{"formula": "HfO2 (hafnium oxide)", "sg": "Pca2_1", "case": "point defect K_i, in the growth that favours it most", "xc": "r²SCAN with HSE06 band edges", "remark": "further charges may be stable", "energy of formation for net charge +1 with the electron chemical potential at the VBM [eV]": 3.04, "energy of formation for net charge 0 with the electron chemical potential at the VBM [eV]": 7.61}
{"formula": "Mg3 Mo1 N4", "sg": "Pmn2_1", "case": "point defect Mo_i, in equilibrium with the phases into which the crystal would decompose", "xc": "r²SCAN with HSE06 band edges", "remark": "further charges may be stable", "energy of formation for net charge +6 with the electron chemical potential at the VBM [eV]": -1.84, "energy of formation for net charge +5 with the electron chemical potential at the VBM [eV]": -1.89, "energy of formation for net charge +4 with the electron chemical potential at the VBM [eV]": -1.91, "energy of formation for net charge +3 with the electron chemical potential at the VBM [eV]": -0.73}
{"formula": "Ag2 In2 S1 Te3", "sg": "C2", "case": "point defect Mn_In, in the growth that favours it most", "xc": "r²SCAN+rVV10 with HSE06 band edges", "energy of formation for net charge 0 with the electron chemical potential at the VBM [eV]": 1.19, "energy of formation for net charge -1 with the electron chemical potential at the VBM [eV]": 1.37}
{"formula": "Bi4Ge3O12", "sg": "I-43d", "case": "Sb on Ge's site, in the growth that favours it most", "xc": "r²SCAN with HSE06 band edges", "energy of formation for net charge +1 with the electron chemical potential at the VBM [eV]": -1.12, "energy of formation for net charge 0 with the electron chemical potential at the VBM [eV]": 1.94, "energy of formation for net charge -1 with the electron chemical potential at the VBM [eV]": 4.11}
{"formula": "O3 Sn1 Ti1", "sg": "P2_1/m", "case": "point defect Sn_i, in the growth that favours it most", "xc": "r²SCAN+rVV10 with HSE06 band edges", "remark": "further charges may be stable", "energy of formation for net charge +3 with the electron chemical potential at the VBM [eV]": -0.79, "energy of formation for net charge +2 with the electron chemical potential at the VBM [eV]": 0.19}
{"formula": "ordered Ba0.25Sr0.75F2", "sg": "Pm-3m", "case": "point defect La_Ba, in the growth that favours it most", "xc": "r²SCAN with HSE06 band edges", "remark": "further charges may be stable", "energy of formation for net charge +1 with the electron chemical potential at the VBM [eV]": -7.29}
{"formula": "Cd3SiO5", "sg": "P4/nmm", "case": "interstitial Si, in the growth that favours it most", "xc": "r²SCAN with HSE06 band edges", "remark": "further charges may be stable", "energy of formation for net charge +2 with the electron chemical potential at the VBM [eV]": -0.32}
{"formula": "rhombohedral Bi2Se3", "sg": "R-3m", "case": "O on Se's site, site 6c at 0 0 0.21, in the growth that favours it most", "xc": "r²SCAN+rVV10 with HSE06 band edges", "energy of formation for net charge +2 with the electron chemical potential at the VBM [eV]": 2.00, "energy of formation for net charge 0 with the electron chemical potential at the VBM [eV]": 1.02}
{"formula": "Ba1 F10 Ti2", "sg": "C2/c", "case": "point defect La_Ba, in the growth that favours it most", "xc": "r²SCAN with HSE06 band edges", "remark": "further charges may be stable; Its formation energy is below zero at every Fermi level, so either the crystal takes up this defect in bulk, or a competing phase that would limit it isn't listed", "energy of formation for net charge +1 with the electron chemical potential at the VBM [eV]": -4.70, "energy of formation for net charge 0 with the electron chemical potential at the VBM [eV]": -0.16}
{"formula": "rhombohedral lanthanum oxyfluoride", "case": "point defect S_F, in the growth that favours it most", "xc": "r²SCAN with HSE06 band edges", "remark": "further charges may be stable", "energy of formation for net charge +2 with the electron chemical potential at the VBM [eV]": -0.30, "energy of formation for net charge -1 with the electron chemical potential at the VBM [eV]": 4.86}
{"formula": "Al2 As3 K3", "sg": "P2_1/m", "case": "point defect Mn_Al, in the growth that favours it most", "xc": "r²SCAN+rVV10 with HSE06 band edges", "energy of formation for net charge +2 with the electron chemical potential at the VBM [eV]": 0.51, "energy of formation for net charge +1 with the electron chemical potential at the VBM [eV]": 0.39, "energy of formation for net charge 0 with the electron chemical potential at the VBM [eV]": 0.59, "energy of formation for net charge -1 with the electron chemical potential at the VBM [eV]": 1.23}
{"formula": "BaPbF6 (barium hexafluoroplumbate)", "sg": "R-3", "case": "point defect Al_Pb, in the growth that favours it most", "xc": "r²SCAN with HSE06 band edges", "remark": "further charges may be stable", "energy of formation for net charge 0 with the electron chemical potential at the VBM [eV]": 0.91}
{"formula": "RbZr2(PO4)3", "sg": "R-3c", "case": "interstitial Rb, in the growth that favours it most", "xc": "r²SCAN with HSE06 band edges", "remark": "further charges may be stable", "energy of formation for net charge 0 with the electron chemical potential at the VBM [eV]": 2.36}
{"formula": "Al4 Ba1 O7", "sg": "Pmn2_1", "case": "point defect Co_Al, site 4b at 0.25 0.18 0.47, in the growth that favours it most", "xc": "r²SCAN with HSE06 band edges", "energy of formation for net charge +2 with the electron chemical potential at the VBM [eV]": -0.74, "energy of formation for net charge +1 with the electron chemical potential at the VBM [eV]": -0.77, "energy of formation for net charge 0 with the electron chemical potential at the VBM [eV]": 0.71}
{"formula": "AgPO3 (silver metaphosphate)", "sg": "P2_1/c", "case": "point defect Ca_Ag, in the growth that favours it most", "xc": "r²SCAN with HSE06 band edges", "energy of formation for net charge +1 with the electron chemical potential at the VBM [eV]": -0.30}
{"formula": "In1 Nb1 O6 Sr2", "sg": "P2_1/c", "case": "point defect W_Nb, in the growth that favours it most", "xc": "r²SCAN with HSE06 band edges", "energy of formation for net charge +1 with the electron chemical potential at the VBM [eV]": -3.32, "energy of formation for net charge 0 with the electron chemical potential at the VBM [eV]": 0.89, "energy of formation for net charge -1 with the electron chemical potential at the VBM [eV]": 5.66}